a-Ga-Zn-O (cation ratio Ga:Zn = 1:2), O atom (bonded to 4 Zn; 3.83 Å from the defect) at interstitial H (charge +1; as a hydroxyl; nearest metals Ga at 2.4 Å, Zn at 2.4 Å, Zn at 2.5 Å, Zn at 2.9 Å and Zn at 3.0 Å)
functional: LAK on r2SCAN geometries
remark: such values missed their lab check; a learned potential made the glass; includes a lasting rearrangement of the glass
C_Q(¹⁷O): 1.50 MHz

interstitial hydrogen close to the interface of a-SiO2 on 1L MoS2, 0.4 Å deep on the ML MoS2 side of interface 2, +1 charge state bonded to 1 O, -1 charge state bonded to 1 S
functional: HSE06+D3(BJ)
remark: one site in one model; a metastable level; this method missed its lab check
ε_vert(0 → -1) − E_VBM(monolayer MoS2): 2.20 eV
E_relax after vertical transition (0 → -1): 0.32 eV
ΔQ between the relaxed geometries of charge states 0 and -1: 3.1 amu^½ Å

diamond cubic silicon, substitutional S dopant complexed with a substitutional Pt dopant (SSi–PtSi), charge 0, spin 1, about C3v symmetry, nucleus: S with 3 Si at 2.32 Å and 1 Pt at 2.42 Å, part of the defect, 2.42 Å from the atom with the most spin
functional: PBEsol on HSE06 geometries
remark: the ground state is unsure; a mean over unlike nuclei or directions; not a gapped ground state in this method; sensitive to the k-mesh; rough, as it's sensitive to the k-mesh; the isotropic part lacks core polarization
³³S Fermi contact hyperfine coupling: 58.0 MHz
³³S anisotropic hf interaction constant b (A_parallel = a_iso + 2b): -0.02 MHz

O-vacancy defect in a-In-Ga-Zn-O of metal composition In:Ga:Zn = 3:2:1 (atomic), averaged over samples
functional: HISS + transition-state theory with r2SCAN prefactors
remark: a learned potential made the glass; not checked against measurements
log10 of the defect diffusion coefficient in cm²/s at 100 °C, with the Fermi level at the CBM and trapping at charge 0: -25.2

rutile tin dioxide in P42/mnm, Mn incorporated on the Sn sublattice (MnSn), charge +1, spin 2, about C2v symmetry, nucleus: Mn with 6 O at 1.85 to 2.05 Å, part of the defect and with the most spin
functional: HSE06
remark: not checked against measurements
e²Qq/h (⁵⁵Mn): 15.2 MHz
quadrupole asymmetry parameter: 0.82

single Cl atom with free-standing graphene containing a 21.8° tilt boundary of 5- and 7-membered rings, landing-site geometry
functional: r2SCAN+rVV10
vertical distance from the central plane of the sheet: 2.33 angstrom
Bader net charge Q_Cl: -0.35 e
local moment of Cl in the PAW sphere: 0.00 μ_B
minimum Cl(guest)–C(sheet) distance: 2.03 angstrom
maximum displacement of the membrane atoms: 0.63 angstrom
total spin magnetic moment: 0.00 μ_B

α-quartz silica, interstitial Cu complexed with Ge incorporated on the Si sublattice (Cu_i–Ge_Si), q = 0, S = 1/2, approximately C1 symmetry
functional: r2SCAN on HSE06 geometries
remark: this charge is never the stable one
total spin population on the Cu atoms: 0.31 electrons
total spin population on the Ge atoms: 0.24 electrons
total spin population on the O atoms: 0.43 electrons
total spin population on the Si atoms: 0.01 electrons

Ni(Me-amd)2 adsorbed on Ni/Si-terminated NiSi(111) precovered with 3.9 I per nm², 1.54 nm² cell, Me-amd: N,N'-dimethylacetamidinate
functional: rev-vdW-DF2
remark: this method missed its lab check on clean surfaces; the surface itself rearranges; the layer rearranges into a higher form than its reference, and a lower one may exist; an adsorbed state may be short-lived; it may split as it lands
adsorbate binding energy (negative = attractive): -3.63 eV
adsorption energy penalty vs. the clean surface (positive = weaker binding): 1.24 eV

silicon carbide in F-43m, Cr_Si at the Si core of the 90° Shockley partial dislocation, Burgers vector 1/6⟨112⟩, line along ⟨110⟩, glide plane (111), core structure: glide set, with the double-period reconstruction, one defect per 12.3 Å of line
functional: r2SCAN
remark: not checked against measurements
Fermi level above the bulk VBM at which the defect at the core changes between charge states +1 and 0: 1.21 eV
Fermi level above the bulk VBM at which the defect at the core changes between charge states 0 and -1: 1.54 eV
charge transition level ε(+1/0) in the bulk, relative to the VBM: 0.07 eV

single Au adatom on monolayer h-BN
functional: r2SCAN+rVV10
remark: this method missed its lab check on barriers
adatom migration barrier for hopping in the most favorable direction: 0.100 eV

TiN(111), with a full layer of O in the places of the next N, and H on one O in three, N atom (in C8H27HfN4; bonded to H, 2 C and Hf; donating an H bond to O; one of 3 alike) of reacted Hf(NMe2)4 (turned into C8H27HfN4 (with H3 from the slab, on O)), coverage 0.62 per nm²
functional: r2SCAN ΔSCF on r2SCAN+rVV10 geometries
remark: its lab check passed, but had no case like this; an idealized termination; other products may be lower; the hole is probably overscreened in this small cell
N 1s binding energy (referenced to the Fermi level, calibrated to one measured line): 400.98 eV
XPS chemical shift of N 1s from the substrate component: 3.76 eV
final-state (screening) contribution to the N 1s binding energy shift from the substrate line: 1.87 eV

a-Ga-Zn-O (cation ratio Ga:Zn = 1:1), O atom (neighbours Ga at 1.89 Å (which has 5 O), Ga at 1.91 Å (5 O), Zn at 2.09 Å (4 O), Zn at 2.32 Å (5 O); 3.71 Å from the defect) at an O vacancy (charge +2; the missing O was bonded to 1 Ga and 3 Zn; nearest metals Ga at 2.1 Å, Zn at 2.7 Å, Zn at 2.8 Å, Zn at 2.9 Å and Ga at 3.2 Å)
functional: LAK with a full core hole on r2SCAN geometries
remark: such values missed their lab check; a learned potential made the glass; includes a lasting rearrangement of the glass
ΔE_onset (O K-edge XAS, relative to the same atom without the defect): 0.03 eV
O K-edge NEXAFS centroid shift referenced to the same atom without the defect: -0.13 eV

bilayer of WSiGeN4 (N-Si-N-W-N-Ge-N from the bottom) with its upper layer shifted 5/6 of the cell's long diagonal from AbBcBbA AcCbCcA stacking, sites lettered from the bottom, anions in capitals, AbBcBbA BaAcAaB is at 1/3
functional: r2SCAN+rVV10
remark: not checked against measurements
relative energy with respect to AbBcBbA BaAcAaB stacking: 68.97 meV per unit cell
perpendicular distance between facing atomic planes of neighbouring layers: 3.222 angstrom
potential step (top vacuum minus bottom vacuum): -992.9 mV

zirconium monophosphide in Fm-3m
functional: r2SCAN + Boltzmann transport
remark: this method missed its lab check
electron-phonon resistivity ρ_e-ph at T = 295 K: 27.7 uOhm cm
electron-phonon resistivity ρ_e-ph at T = 373 K: 35.4 uOhm cm

OC(O)CFO(ads) → CFC(O)O(ads) + O(ads) on the Ir(100) surface
functional: rev-vdW-DF2
remark: not checked against measurements
reaction energy for separately adsorbed reactants and products: -0.41 eV

bare Pt(111), surface Pt atom (bonded to H and 9 Pt; 0.1 Å above the adsorbate-free surface's top heavy atom) beside the adsorbed product of the step OH* → O* + H* (earlier: OH is adsorbed alone), coverage 0.94 per nm²
functional: r2SCAN ΔSCF on r2SCAN+rVV10 geometries
remark: the program warned about the relaxation's electronic state; the product may have lower forms
Pt 4f7/2 binding energy (referenced to the Fermi level, calibrated to one measured line): 71.61 eV
XPS chemical shift of Pt 4f7/2 from the substrate component: 0.55 eV
initial-state term of ΔE_B(Pt 4f7/2) relative to the substrate line: 0.06 eV
final-state (screening) contribution to the Pt 4f7/2 binding energy shift from the substrate line: 0.49 eV